Computed values

compound; system; functional; remark; result
gaseous PtCl4⁺; rearranged, cation of: platinum tetrachloride; ωB97M-V//ωB97X-D3(BJ); a ground state's spin is unsure; multiplicity of the electronic ground state 2
gaseous SiN⁺; cation of: silicon mononitride; ωB97M-V//ωB97X-D3(BJ); -; multiplicity of the electronic ground state 3
gaseous Ag(nacnac); nacnac: N,N'-dimethyl-2,4-pentanediiminato; ωB97M-V//PBE0-D3(BJ); -; ground-state spin multiplicity (2S+1) 1
gaseous Al(OH)2; -; ωB97M-V//PBE0-D3(BJ); -; ground-state spin multiplicity (2S+1) 2